When LaSc$_3$O$_6$ in P3m1 (fixed LaY$_3$O$_6$ cell) is calculated with DFT-PBE, the theoretical band gap is 2.90 eV.